formula	space group	system	theory	remark	result
Cd5Se3Te2	Imm2	biaxial ε∥ = +0.8%, (010) plane	r2SCAN meta-GGA	-	E_strain 0.913 meV atom⁻¹; half-trace of the in-plane stress tensor (compression negative) 0.580 GPa
CuAlSnSe4	I-4	+2% biaxial strain in the (001) plane, other dimensions held	r2SCAN meta-GGA	-	E_strain 4.899 meV atom⁻¹; half-trace of the in-plane stress tensor (compression negative) 1.486 GPa
Al7As2Sb5	R3m	+2% uniaxial strain along [11-20]	PET-OMAD-S (machine-learned potential)	-	E_strain 2.580 meV atom⁻¹; uniaxial stress σ (positive in tension) 1.503 GPa
La4Ti3O12	R-3	biaxial ε∥ = +0.75%, (0001) plane	PET-OMAD-S (machine-learned potential)	-	E_strain 1.176 meV atom⁻¹; half-trace of the in-plane stress tensor (compression negative) 1.927 GPa
Na2LiRhH6	P-3m1	biaxial ε∥ = +1.6%, (0001) plane	DFT (PBEsol)	-	E_strain 1.000 meV atom⁻¹; half-trace of the in-plane stress tensor (compression negative) 0.905 GPa
GaBP2	P-4m2	biaxial ε∥ = +1.2%, (110) plane	DFT (PBEsol)	-	E_strain 2.976 meV atom⁻¹; half-trace of the in-plane stress tensor (compression negative) 2.573 GPa
AcAgOSe	P4/nmm	biaxial ε∥ = +0.5%, (110) plane	r2SCAN meta-GGA	-	E_strain 0.384 meV atom⁻¹; half-trace of the in-plane stress tensor (compression negative) 0.575 GPa
Ti2PtNiGe2	R3m	under uniaxial strain of +1% in the [0001] direction	r2SCAN meta-GGA	-	E_strain 1.171 meV atom⁻¹; uniaxial stress σ (positive in tension) 2.308 GPa
GaAlS2Se	Cm	under uniaxial strain of +1.2% in the [010] direction	r2SCAN meta-GGA	-	E_strain 0.957 meV atom⁻¹; uniaxial stress σ (positive in tension) 1.158 GPa
TiAuGa	F-43m	ε_biax = -3.6% in the (001) plane, all other strains zero	r2SCAN meta-GGA	-	E_strain 48.34 meV atom⁻¹; half-trace of the in-plane stress tensor (compression negative) -12.34 GPa
Be4Te3Se	Amm2	+2% biaxial strain in the (010) plane	r2SCAN meta-GGA	-	E_strain 5.688 meV atom⁻¹; half-trace of the in-plane stress tensor (compression negative) 2.006 GPa
GeSi5	Imm2	under uniaxial strain of +3% in the [001] direction	DFT (PBEsol)	-	E_strain 6.795 meV atom⁻¹; uniaxial stress σ (positive in tension) 3.643 GPa
Mg5SSe4	Immm	under uniaxial strain of +3.6% in the [010] direction	DFT (PBEsol)	-	E_strain 7.932 meV atom⁻¹; uniaxial stress σ (positive in tension) 3.428 GPa
CdI2-type SiS2	P-3m1	[11-20]–[0001] shear strain: +1.2%	rev-vdW-DF2	-	E_strain 0.086 meV atom⁻¹; shearing stress 0.124 GPa
CoBi2O6	P-31m	under uniaxial strain of +0.8% in the [0001] direction	SevenNet-l3i5 (machine-learned potential)	-	E_strain 0.198 meV atom⁻¹; uniaxial stress σ (positive in tension) 0.587 GPa
Cu2SiS3	Imm2	biaxial ε∥ = -2.25%, (010) plane	r2SCAN meta-GGA	-	E_strain 9.350 meV atom⁻¹; half-trace of the in-plane stress tensor (compression negative) -3.901 GPa
MgScNO	P4/mmm	under uniaxial strain of +2.4% in the [001] direction	DFT (PBEsol)	-	E_strain 5.006 meV atom⁻¹; uniaxial stress σ (positive in tension) 6.385 GPa
GaAlSb2	R3m	biaxial ε∥ = -1.2%, (0001) plane	DFT (PBEsol)	-	E_strain 3.542 meV atom⁻¹; half-trace of the in-plane stress tensor (compression negative) -1.473 GPa
InAl2N3	P3m1	under uniaxial strain of +1.5% in the [0001] direction	r2SCAN meta-GGA	-	E_strain 3.016 meV atom⁻¹; uniaxial stress σ (positive in tension) 5.540 GPa
Sc2TeSe3	P1	biaxial ε∥ = -4.5%, (010) plane	PET-OMat-S (machine-learned potential)	-	E_strain 21.38 meV atom⁻¹; half-trace of the in-plane stress tensor (compression negative) -2.567 GPa
zincblende CdS	-	under uniaxial strain of +1% in the [001] direction	DFT-LDA	-	E_strain 0.227 meV atom⁻¹; uniaxial stress σ (positive in tension) 0.301 GPa
wurtzite AlSb	-	biaxial ε∥ = -1.5%, (0001) plane	DFT-LDA	-	E_strain 5.252 meV atom⁻¹; half-trace of the in-plane stress tensor (compression negative) -1.978 GPa
Li2NaInCl6	R3	biaxial ε∥ = -2.4%, (10-10) plane	DFT-LDA	-	E_strain 3.814 meV atom⁻¹; half-trace of the in-plane stress tensor (compression negative) -1.266 GPa
2H-WSe2	-	[1-100]–[11-20] shear strain: +2.25%	GFN1-xTB (tight binding)	-	E_strain 2.362 meV atom⁻¹; shearing stress 1.780 GPa
RbK2NaBr4	P2/m	biaxial ε∥ = +1.5%, (001) plane	r2SCAN meta-GGA	-	E_strain 1.092 meV atom⁻¹; half-trace of the in-plane stress tensor (compression negative) 0.327 GPa
Si3GeSn2	I-4m2	+1% biaxial strain in the (001) plane	PBEsol+SOC	-	E_strain 1.716 meV atom⁻¹; half-trace of the in-plane stress tensor (compression negative) 1.058 GPa
GaAl5PAs5	P3m1	biaxial ε∥ = -2.4%, (0001) plane	r2SCAN meta-GGA	-	E_strain 15.31 meV atom⁻¹; half-trace of the in-plane stress tensor (compression negative) -4.711 GPa
In2Al2NP3	Amm2	-4.5% biaxial strain in the (001) plane, other dimensions held	PBEsol+D3(BJ)	-	E_strain 55.02 meV atom⁻¹; half-trace of the in-plane stress tensor (compression negative) -11.08 GPa
InGa3As2Sb2	R3m	+3% biaxial strain in the (11-20) plane	r2SCAN meta-GGA	-	E_strain 17.28 meV atom⁻¹; half-trace of the in-plane stress tensor (compression negative) 3.222 GPa
zincblende AlAs	-	ε_biax = +1.5% in the (110) plane, all other strains zero	r2SCAN meta-GGA	-	E_strain 5.798 meV atom⁻¹; half-trace of the in-plane stress tensor (compression negative) 2.624 GPa
YAl2	P6/mmm	biaxial ε∥ = +1%, (0001) plane	MS-B86bl	doubtful	E_strain 1.634 meV atom⁻¹
LaAuO2	R-3m	biaxial ε∥ = +0.5%, (0001) plane	DFT (PBEsol)	-	E_strain 0.376 meV atom⁻¹; half-trace of the in-plane stress tensor (compression negative) 0.793 GPa